* clean (100)-oriented TiN surface, reaction Ru(tmm)(CO)3 → Ru(tmm)(CO)2* + CO* (Ru(tmm)(CO)3 = tricarbonyl(trimethylenemethane)ruthenium), in-plane cell area 1.16 nm²: optB88-vdW//r2SCAN+rVV10 (remark: r2SCAN+rVV10 missed its lab check on barriers) activation barrier relative to the adsorbed state 0.69 eV, transition-state energy referenced to the reactants at infinite separation -0.57 eV